We ran DFT-HSE06 on Ir$_3$S$_4$Sb (Cc) and found that its computed direct band gap is 1.62 eV.
When MnO$_{16}$Ta$_2$Ti$_5$ (Pmmm) is calculated with r2SCAN+U, the crystal density is 5.78 g/cm^3 and the E$_{compound}$ − E$_{competing}$ phases is 36 meV atom⁻¹.